Simulation summary

NaIn2I2Cl (C2/c, monoclinic) by r2SCANh (remark: doubtful: it includes the strain energy of another functional's geometry) -> energy of mixing ΔE_mix (reference states: NaIn2I3 and NaIn2Cl3, both in space group Immm) -17.40 meV/atom